DFT results

NaBC2O6 [C2]; HSE; minimum linear compressibility normalized by volumetric compressibility (β_min/β_V): -40.8 %; lowest shear modulus over all planes and directions: 0.8 GPa